PBE against the same mixture predicts that ZrSiSb (space group P4/nmm) (compare: mixture) has an E(compound) − E(competing-phase mixture) in DFT-PBE of 32 meV/atom.

PBE against the same mixture gives SrAlO(BO3) (space group No. 19) (compare: mixture) an E(compound) − E(competing-phase mixture) in DFT-PBE of 17 meV/atom.

PBE against the same mixture predicts that NaLuS2 (space group R-3m) (compare: mixture) has an E(compound) − E(competing-phase mixture) in DFT-PBE of -154 meV/atom.

PBE against the same mixture gives potassium barium niobium oxide (KBaNbO4) (space group No. 12) (compare: mixture) an E(compound) − E(competing-phase mixture) in DFT-PBE of -9 meV/atom.

PBE against the same mixture predicts that ZnTi(BO3)2 (space group No. 148) (compare: mixture) has an E(compound) − E(competing-phase mixture) in DFT-PBE of 56 meV/atom.

PBE against the same mixture gives Sc3CNF2 (space group P21/m) (compare: mixture) an E(compound) − E(competing-phase mixture) in DFT-PBE of 14 meV/atom.

PBE against the same mixture predicts that Na3AsF6 (space group No. 12) (compare: mixture) has an E(compound) − E(competing-phase mixture) in DFT-PBE of 32 meV/atom.

PBE against the same mixture gives hafnium zirconium nitride (Hf2Zr3N6) (space group No. 12) (compare: mixture) an E(compound) − E(competing-phase mixture) in DFT-PBE of 20 meV/atom.

PBE against the same mixture predicts that LaIr3B2 (space group P6/mmm) (compare: mixture) has an E(compound) − E(competing-phase mixture) in DFT-PBE of 32 meV/atom.

PBE against the same mixture gives intermetallic Li2AgBi (space group No. 216) (compare: mixture) an E(compound) − E(competing-phase mixture) in DFT-PBE of 3 meV/atom.